DFT results

Within RPBE//rev-vdW-DF2, the surface step CH$_{2}$CH(CH$_{2}$)O* + O* → CH$_{2}$CH(CH)O* + OH* on the (111) face of platinum is found to have an activation energy E$_{a}$ (reference: reactants adsorbed separately) of 1.39 eV.